Crystal, System, Theory, Remark, Adsorbate binding energy E_b (more negative = stronger binding) [eV], Adsorption energy referenced to half a gas-phase Cl2 molecule [eV]
atomic Cl adsorbed on amorphous SiO2 with 4.1 F per nm², adsorbate density 0.69 nm^-2, ωB97M-V//r2SCAN+rVV10, "not checked against measurements; one small patch, and a learned potential made the glass; the surface is metastable, as it has a lower form", -0.25, 1.00